Calculated properties

- palladium phosphide (Pd2P) (Cmc21): MACE-MPA-0 (machine-learned potential) (remark: doubtful: it relaxed to a cell whose proportions differ from the given one's by over 8%) lowest zone-center optical phonon frequency (negative if imaginary) 45.28 cm^-1
- LaAuIn intermetallic (Pnma): PET-OMAD-S (machine-learned potential) lowest zone-center optical phonon frequency (negative if imaginary) 47.24 cm^-1
- NiSiSe (Pca21): GGA-PBEsol lowest zone-center optical phonon frequency (negative if imaginary) 122.3 cm^-1
- Ta4InSe4S4 (F-43m): PET-MAD-S 1.6 (machine-learned potential) lowest zone-center optical phonon frequency (negative if imaginary) 58.39 cm^-1
- WMo2Ru3 intermetallic (P-6m2): GGA-PBEsol lowest zone-center optical phonon frequency (negative if imaginary) 66.82 cm^-1
- cesium lithium iodide (CsLiI2) (P4/nmm): rev-vdW-DF2 lowest zone-center optical phonon frequency (negative if imaginary) 22.63 cm^-1
- Cu2CdGeS4 (I-42m): PET-OMat-S+D3(BJ) (machine-learned potential) lowest zone-center optical phonon frequency (negative if imaginary) 51.30 cm^-1
- lanthanum palladium nickel antimonide (LaPdNiSb2) (P4/nmm): PET-OMat-S (machine-learned potential) lowest zone-center optical phonon frequency (negative if imaginary) 31.41 cm^-1